Computed values

Crystal	Space group	Theory	Remark	θ$_D$ from elastic constants [K]	expt.
BaSrC2O6	P21/m	MACE-MPA-0+D3(BJ) (machine-learned potential)	-	329.9	-
PdPtRhTa	I$\bar{4}$m2	PBEsol	-	366.2	-
ordered Zn$_{0.5}$Cd$_{0.5}$HOCl	P3m1	LDA	-	270.3	-
SrPbO3	C2/m	SevenNet-l3i5+D3(BJ) (machine-learned potential)	-	235.5	-
BaO$_3$	Aea2	PBE0+SOC	-	243.8	-
La3Al2	Immm	HSE06	-	242.8	-
CaMgGe	Pnma	r2SCAN	-	417.9	-
Ti2GeN	R-3m	PBEsol	-	433.0	-
BaCsSbBr$_6$	P312	LDA	doubtful: it relaxed to a cell whose proportions differ from the given one's by over 8%	88.08	-
VWB4	Immm	r2SCAN	-	756.9	-
LiZrSi	P$\bar{6}$m2	HSE06	-	565.1	-
Cs2Mg2AsSb	P4mm	PBEsol	-	187.0	-
NiPdIrTa	I$\bar{4}$m2	PBEsol	-	371.2	-
Bi$_2$SrBaO$_2$Te$_3$	Cm	PBEsol	-	179.6	-
Nb2AgC	R-3m	PBEsol	-	435.4	-
MnPtNi2N	P4/mmm	PBEsol	-	414.2	-
Zn$_3$Be$_2$Se$_4$Te	Imm2	PBEsol	-	308.6	-
Mo2RuCu	P4mm	PBEsol	-	340.8	-
BaIn2Te4	P4/nbm	PBEsol	-	150.2	-
ZnCd$_2$BeTe$_4$	R3m	PBEsol	-	195.8	-
ordered Ge$_{0.5}$Sn$_{0.5}$O$_2$	P2/c	r2SCAN	-	623.6	-
ZnNi$_4$Sb	C2/m	PBEsol	-	339.4	-
LiThNTe	R-3m	PBEsol	-	276.1	-
Al$_5$PtNbTi	Pmm2	PBEsol	-	484.9	-
ordered AlP$_{0.8}$Sb$_{0.2}$	Cm	MACE-MPA-0 (machine-learned potential)	-	444.6	-
ordered MgGe$_{0.5}$Si$_{0.5}$P$_2$	I$\bar{4}$	PBEsol	-	409.6	-
AlAuSe$_2$	C2/c	PET-OMat-S (machine-learned potential)	-	225.5	-
calcium tungsten oxide	P2/c	r2SCAN	-	346.3	CaWO4 (tetragonal, I41/a): Debye temperature 349.1 K (293 K, from elastic constants, Hill average of single-crystal elastic constants)
CsNaZn2P2	P-3m1	PBEsol	-	301.7	-
Sn2Ge3Si3	Amm2	LDA	-	367.0	-
PdCuGa2	P4/mmm	PBEsol	-	214.8	-
Ti$_2$TaHfN$_4$	Pmmm	PBEsol	-	632.8	-